Calculated properties

Formula, Symmetry, Case, Theory, Specific surface energy [J m-2]
WCoB, "Pnma, no. 62", "(001) surface plane, outermost layer Co, subsurface B", DFT-r2SCAN, 3.81
Y2C3, "I-43d, no. 220", "(100) surface plane, outermost layer half a plane of C, subsurface Y2C", DFT-r2SCAN, 1.31